First-principles data

r2SCAN predicts that B diffusion along the Σ11 (332)[1-10] symmetric tilt grain boundary in bcc W (remark: this method missed its lab check) has a relative energy of substitutional B, referenced to the most stable B state there of 1.03 eV and an E(B_i) − E(most stable B state there) of 0.00 eV.